Task: estimate the HSE06 result for O_i in amorphous InGaZnO4 generated with a cooling rate of 270 K/ps (at a site where it rests at charge 0 as a peroxide ion, with O bonded to Ga at 1.95 Å, Zn at 2.02 Å, and O bonded to Zn at 1.95 Å, In at 2.15 Å, Fermi level at the conduction band minimum, against ½O2) (remark: a learned potential made the glass; not checked against measurements, and a related check on crystals missed; a single hole may be bound too weakly; one site in one model).
Answer: formation energy (charge -1) 0.05 eV

Task: estimate the a collision-limit estimate on ωB97M(2)//PBE0-D3(BJ) result for the gas-phase reaction GeCpMe3 → GeMe3 + Cp (remark: not checked against measurements).
Answer: log10 of an upper bound on the high-pressure rate constant in s⁻¹ (200 °C) -11.5, log10 of an upper bound on the high-pressure rate constant in s⁻¹ (300 °C) -6.0 and log10 of an upper bound on the high-pressure rate constant in s⁻¹ (400 °C) -2.2

Task: estimate the r²SCAN result for Hf0.5Zr0.5O2 (polar orthorhombic, Pca2_1) co-doped with Y on 6.25% and Sc on 6.25% of cation sites, with charge-compensating vacancies on 3.12% of the O sublattice (zero external stress, one Hf14Zr14Y2Sc2O62 SQS supercell, one domain, index 1 for the long axis and 3 for the polar axis, pointing along P relative to fluorite) (remark: not checked against measurements; the polar phase is strongly distorted; functionals disagree widely).
Answer: piezoelectric constant e33 2.11 C/m²

Task: estimate the optB88-vdW//r²SCAN+rVV10 result for the reaction Hf(NO3)4 → Hf(NO3)3* + NO3* on Cu2O(100) with 5.6 bridging OH per 100 Å² (model for the native oxide on copper) (slab cell with a surface area of 1.43 nm²) (remark: not checked against measurements).
Answer: reaction energy (from the separated reactants to the adsorbed products, with the surface annealed) -1.49 eV